DFT-PBEsol run on NbRuCu4 (F-43m) finished: formation energy = 0.0 eV/atom
DFT-r2SCAN run on PdNiZnIn (F4̄3m, #216) finished: formation energy = -0.3 eV/atom
HSE06+D3(BJ) run on kermesite (Sb₂OS₂), nanosheet, 1-layer slab (remark: doubtful: it includes the strain energy of another functional's geometry) finished: formation energy = -0.5 eV/atom
DFT-r2SCAN run on BaCuTeO6 (P312) finished: formation energy = -1.4 eV/atom
rVV10 run on InGaS2 (P21/m) (remark: doubtful: it includes the strain energy of another functional's geometry) finished: formation energy = -0.6 eV/atom
rVV10 run on NbSeTe (R3m), sheet, 1 layer finished: formation energy = -0.5 eV/atom
rMS-RPBEl run on SrAgAl₆ (P4/mmm, #123) finished: formation energy = -0.2 eV/atom
AM05 run on LaInZnTe3 (P21/m) (remark: doubtful: it includes the strain energy of another functional's geometry) finished: formation energy = -0.7 eV/atom
DFT-r2SCAN run on Mg2Zr2Zn (I4/mmm) finished: formation energy = -0.1 eV/atom
DFT-HSE06 run on TiTa (P4/mmm, #123) (remark: doubtful: it includes the strain energy of another functional's geometry) finished: formation energy = 0.1 eV/atom
r²SCAN+rVV10 run on GeSiS3 (P21/c), sheet, 1 layer finished: formation energy = -0.6 eV/atom
SevenNet-l3i5 (machine-learned potential) run on Sr₂Bi₂O₅ (Pnma, #62) finished: formation energy = -2.0 eV/atom
DFT-HSE06 run on V5Pd (Cmmm) (remark: doubtful: it includes the strain energy of another functional's geometry) finished: formation energy = -0.1 eV/atom
DFT-r2SCAN run on Pt₅Ni₇ (C2/m, #12) finished: formation energy = -0.1 eV/atom
DFT-HSE06 run on RbZnI₃ (C2/m, #12) finished: formation energy = -1.2 eV/atom
DFT (LDA) run on Ca₃Ni₄In₄ (I4̄3m, #217) (remark: doubtful: it includes the strain energy of another functional's geometry) finished: formation energy = -0.3 eV/atom
MACE-MPA-0 (machine-learned potential) run on Ba2Bi2S5 (C2/m) finished: formation energy = -1.1 eV/atom
r²SCAN+D3(BJ) run on CaAlAsO (P6₃mc, #186) finished: formation energy = -2.1 eV/atom
BLYP run on LaO₂ (Immm, #71) (remark: doubtful: it includes the strain energy of another functional's geometry) finished: formation energy = -3.0 eV/atom
SOGGA run on Sc₅RuAu₄ (P4/mmm, #123) (remark: doubtful: it includes the strain energy of another functional's geometry) finished: formation energy = -0.7 eV/atom
rSCAN run on Ta₂Mo₄BC₃ (Amm2, #38) (remark: doubtful: it includes the strain energy of another functional's geometry) finished: formation energy = 0.0 eV/atom
DFT-HSE06 run on BaSr₂In₃ (P4/mmm, #123) (remark: doubtful: it includes the strain energy of another functional's geometry) finished: formation energy = -0.4 eV/atom
DFT-PBEsol run on Ti₅VPd₃ (Fmm2, #42) finished: formation energy = -0.4 eV/atom
DFT-HSE06 run on AcCuF₆ (R3̄m, #166) finished: formation energy = -2.9 eV/atom
optB86b-vdW run on MgNi₂In (P6₃/mmc, #194) (remark: doubtful: it includes the strain energy of another functional's geometry) finished: formation energy = -0.2 eV/atom
DFT-HSE06 run on Mg₇In (P6̄m2, #187) finished: formation energy = 0.0 eV/atom
PET-MAD-S 1.6 (machine-learned potential) run on TiIr2 (Cmmm) finished: formation energy = -0.9 eV/atom
DFT-r2SCAN run on ScAg₂Zn (P4mm, #99) finished: formation energy = -0.2 eV/atom
rVV10 run on TaWNb₂Si₄P₄ (I4mm, #107) (remark: doubtful: it includes the strain energy of another functional's geometry) finished: formation energy = -0.4 eV/atom
DFT-HSE06 run on La₂Rh₂Ga (Cmce, #64) (remark: doubtful: it includes the strain energy of another functional's geometry) finished: formation energy = -0.9 eV/atom
PET-OMAD-S (machine-learned potential) run on TiNb₂Mo₅ (I4/mmm, #139) finished: formation energy = -0.1 eV/atom
DFT-PBEsol run on Sc₂PdCu (P4/mmm, #123) finished: formation energy = -0.6 eV/atom